Computed values

Crystal & Symmetry & Theory & Birefringence & Index of refraction (n) & experiment \\
\hline
BaF2 (barium difluoride) & P-3m1 & r²SCAN, of the electrons alone, at long wavelengths & 0.082 & 1.527 & BaF2 (cubic, Fm-3m): refractive index = 1.4744 (single crystal, at 589 nm, 298 K) \\
LuOI (lutetium oxide iodide) & C2/m & r²SCAN, of the electrons alone & 0.162 & 2.019 & - \\
Bi4CdTe7 & P-3m1 & r²SCAN, of the electrons alone, at long wavelengths & 0.726 & 4.704 & - \\
PdK2Te & Cmcm & r²SCAN, of the electrons alone & 0.830 & 2.487 & - \\
Ag2BaNa2Se3 & P-4m2 & r²SCAN, of the electrons alone, at long wavelengths & 0.128 & 2.532 & - \\
In2S3 (indium sulphide) & R-3c & r²SCAN, of the electrons alone, at long wavelengths & 0.020 & 2.798 & In2S3 (γ, P-3m1): refractive index = 2.84 (300 K, Sb-doped) \\
SnICl & P21/m & r²SCAN, of the electrons alone, at long wavelengths & 0.393 & 2.428 & - \\
InCN2F & Pmmm & HSE06, of the electrons alone, at long wavelengths & 0.582 & 1.756 & - \\